{"formula": "magnesium metasilicate post-perovskite", "sg": "Cmcm", "case": "silicon-site arsenic, site fraction 1/12", "xc": "r²SCAN+rVV10", "total magnetization of the cell [μ_B]": 1, "highest spin moment of any atom [μ_B]": 0.211}
{"formula": "HfTi3VN5", "sg": "Cm", "case": "neutral titanium vacancy (site 2 of 3), 30 atoms/cell", "xc": "HISS", "remark": "doubtful: the cells may be in different spin or electronic states, so their differences needn't come from the stated change", "total magnetization of the cell [μ_B]": 4}